DFT results

Crystal	Space group	System	Functional	Remark	E_form [eV/atom]
SbGaSe2S	Pm	-	PBE	doubtful: it includes the strain energy of another functional's geometry	-0.41
monoclinic Cr2Ti3N5	C2/m, #12	-	r²SCAN	doubtful: it includes the strain energy of another functional's geometry	-1.47
monoclinic PtZrP2F2	Pm, #6	2D sheet, 1 layer	LDA	doubtful: it includes the strain energy of another functional's geometry	-1.66
monoclinic VWS4	C2/m, #12	-	optB88-vdW	doubtful: it includes the strain energy of another functional's geometry	-1.09